| Formula | Symmetry | System | Functional | Result |
|---|---|---|---|---|
| La₂GaSi₂Ge | P6̄m2 | on the lattice of La2GaAl2Ge | DFT (r2SCAN) | calculated band gap 0.00 eV |
| GaBNAs | P6̄m2 | at 1 GPa | HSE06+D3(BJ) | calculated band gap 0.27 eV |
| Cs2SbOF5 | I4mm | on the lattice of Cs2BiOF5 | MS-PBEl | calculated band gap 3.56 eV |
| tetragonal barium dioxide | - | -4.5% biaxial strain in the (110) plane | hybrid DFT (HSE06) | strain normal to the (110) plane 3.208 % |